DFT results

r2SCAN+rVV10 predicts that CaGa2Si2As2 (R-3m, No. 166) has a rigidity modulus of 52 GPa and a Young modulus of 127 GPa. r2SCAN+U+rVV10 predicts that VBrF2 (C2/m, No. 12) has a rigidity modulus of 20 GPa and a Young modulus of 50 GPa. DFT (r2SCAN) predicts that the Pd-Zn compound Pd7Zn8 (Immm, No. 71) has a rigidity modulus of 55 GPa and a Young modulus of 147 GPa. DFT (r2SCAN) predicts that Fe4Co4GaAl4Si3 (P-43m, No. 215) has a rigidity modulus of 154 GPa and a Young modulus of 379 GPa. DFT (r2SCAN) gives TlSbP2S6 (P21, No. 4) a rigidity modulus of 9 GPa and a Young modulus of 22 GPa. DFT (r2SCAN) gives ScW2B4 (scandium tungsten boride) (Immm, No. 71) a rigidity modulus of 241 GPa and a Young modulus of 568 GPa. DFT (PBEsol) gives Li16Cu32GaGe3Si12 (Im-3m) a rigidity modulus of 56 GPa and a Young modulus of 144 GPa. DFT (r2SCAN) gives La4InS3 (lanthanum indium sulfide) (Pm-3m, No. 221) a rigidity modulus of 39 GPa and a Young modulus of 99 GPa.